Simulation summary

DFT (r2SCAN) predicts that CaNiAl$_{3}$ in P2$_{1}$/m, No. 11 has an average volume of calcium atoms by Bader partitioning of 14.4 Å³, an average volume of nickel atoms by Bader partitioning of 28.2 Å³ and an average volume of aluminum atoms by Bader partitioning of 15.7 Å³.

DFT (r2SCAN) gives Zr$_{3}$CoAl$_{3}$Ge$_{2}$ in P$\bar{6}$2m, No. 189 a G of 77.0 GPa, a modulus of elasticity of 193 GPa, a Poisson's ratio of 0.25, a mass per unit volume of 6.10 g/cm3, a bulk modulus −V(∂P/∂V) of 130 GPa and a universal elastic anisotropy (A$_{U}$) of 0.45.

r²SCAN+U shifted to the HSE06 gap predicts that FeAl$_{2}$O$_{4}$ (iron aluminate) in P1, No. 1 has a lowest photon energy with direct absorption coefficient α$_{dir}$ ≥ 1 μm⁻¹ of 4.00 eV, a computed onset energy in excess of the band gap E$_{g}$ of 0.97 eV, a lowest photon energy with direct absorption coefficient α$_{dir}$ ≥ 10 μm⁻¹ of 6.36 eV, a direct optical absorption coefficient α at λ = 589 nm of 0.00 per μm and an ideal solar cell efficiency η (thickness L = 0.5 μm, direct absorption) of 0.3 %.

DFT (r2SCAN) gives Ag2Au5 in C2/c a Drude plasma energy ħΩ_p of 7.46 eV, an rms electron group velocity at E$_{F}$ of 11.9 ×10⁵ m/s, a figure of merit ρ$_{0λ}$ of 10.8 ×10⁻¹⁶ Ω m², a smallest principal plasma frequency of 7.13 eV, a maximum plasma energy ħω_p of 7.67 eV and a ρλ product along the best axis of 10.3 ×10⁻¹⁶ Ω m².